r²SCAN gives an O atom (neighbours Ga at 1.88 Å (which has 4 O), Ga at 1.92 Å (3 O), Ga at 1.92 Å (5 O); 2.74 Å from the defect) at an O vacancy (charge +1; the missing O was bonded to 2 Ga and 1 Zn; nearest metals Ga at 1.6 Å, Zn at 2.0 Å, Ga at 2.5 Å, Ga at 2.8 Å and Ga at 3.2 Å) in amorphous Ga-Zn oxide (Ga:Zn = 5:1) (remark: a learned potential made the glass; this form is never the stable one in HSE06) a s-orbital spin population in the atom's PAW sphere of 0.008 electrons and an α minus β p-electron population in the atom's PAW sphere of 0.051 electrons.
HSE06 on r2SCAN geometries predicts that an In atom (neighbours O at 2.05, 2.13, 2.17, 2.26 and 2.29 Å; nearest metal Zn at 3.09 Å; 4.66 Å from the defect) at an O vacancy (charge +1; the missing O was bonded to 3 In and 1 Ga; nearest metals In at 1.9 Å, In at 2.3 Å, In at 2.5 Å, Ga at 2.8 Å and In at 3.8 Å) in a-InGaZnO (In:Ga:Zn = 3:2:1) (remark: a learned potential made the glass; it may ionize in a larger cell; this form is never the stable one in HSE06) has a s-orbital spin population in the atom's PAW sphere of 0.009 electrons, an α minus β p-electron population in the atom's PAW sphere of 0.003 electrons and an on-site d spin population (PAW sphere) of 0.001 electrons.
r²SCAN gives an In atom (neighbours O at 2.09, 2.09, 2.21 and 2.27 Å; nearest metal In at 3.10 Å; 1.9 Å from the defect) with the most spin in its sphere at an O vacancy (charge +1; the missing O was bonded to 2 In and 1 Zn; nearest metals In at 1.9 Å, In at 2.2 Å, Zn at 2.5 Å, Ga at 3.4 Å and Ga at 3.6 Å) in amorphous InGaZnO4 (remark: a learned potential made the glass; this form is never the stable one in HSE06) a s-orbital spin population in the atom's PAW sphere of 0.116 electrons, an α minus β p-electron population in the atom's PAW sphere of 0.072 electrons and an on-site d spin population (PAW sphere) of 0.002 electrons.
r²SCAN gives an In atom (neighbours O at 2.07, 2.16, 2.18, 2.31 and 2.37 Å; nearest metal In at 3.23 Å; 2.38 Å from the defect) at an O vacancy (charge +1; the missing O was bonded to 4 In; nearest metals In at 2.2 Å, In at 2.3 Å, In at 2.3 Å, In at 2.4 Å and In at 3.6 Å) in a-In-Ga-O (cation ratio In:Ga = 3:1) (remark: a learned potential made the glass; it may ionize in a larger cell; this form is never the stable one in HSE06) a s-orbital spin population in the atom's PAW sphere of 0.012 electrons, an α minus β p-electron population in the atom's PAW sphere of 0.007 electrons and an on-site d spin population (PAW sphere) of 0.004 electrons.